First-principles data

We ran HSE06 ΔSCF on r2SCAN+rVV10 geometries on a surface Hf atom (bonded to 6 O, and to O of the adsorbate; 1.6 Å below the adsorbate-free surface's top heavy atom) beside the adsorbed product of the step O-Hf(C5H5)(NMe2)2* + H2O → O-Hf(C5H5)(NMe2)(OH)* + HNMe2 (earlier: HfCp(NMe2)3 binds at O-H and loses NMe2 as HNMe2) on hydroxylated monoclinic HfO$_2$($\bar{1}$11) surface (2.3 terminal OH/nm², 2.3 bridging OH/nm²) (coverage 0.76 per nm²) (remark: its lab check passed, but had no case like this; its calibration, in a metal, may not carry over; the product may have lower forms; less sure for a transition metal in a compound) and found that its core-level Hf 4f7/2 binding energy (from the vacuum level of the adsorbate-free surface, calibrated to one measured line) is 21.49 eV. When a Hf atom (bonded to 4 Cl, and to 2 O of the surface) of intact adsorbed HfCl4 on amorphous SiO2 with 4.1 Si-CH3 per nm² (coverage 0.69 per nm²) is calculated with r2SCAN ΔSCF on r2SCAN+rVV10 geometries (remark: its lab check passed, but had no case like this; one small patch, and a learned potential made the glass; its calibration, in a metal, may not carry over; at best metastable, as a reacted form is lower; less sure for a transition metal in a compound), the core-level Hf 4f7/2 binding energy (from the vacuum level of the adsorbate-free surface, calibrated to one measured line) is 22.21 eV.